{"formula": "Sr2AlNbO6", "sg": "P4/mmm, no. 123", "case": "-1% uniaxial strain parallel to [001]", "xc": "SevenNet-l3i5+D3(BJ) (machine-learned potential)", "strain energy [meV atom⁻¹]": 0.695, "uniaxial stress (+ tensile, − compressive) [GPa]": -1.813}
{"formula": "NaNbO3", "sg": "P4mm, no. 99", "case": "under +1.8% shear between [001] and [110]", "xc": "r2SCAN", "strain energy [meV atom⁻¹]": 0.381, "shear stress component [GPa]": 0.567}